| Crystal | Symmetry | Case | Theory | Bader charge of the In atom in charge state +1 [e] | Bader charge of the In atom in charge state -1 [e] |
|---|---|---|---|---|---|
| galena (PbS) | Fm-3m | In on Pb's site | r2SCAN+rVV10 | 1.43 | 0.67 |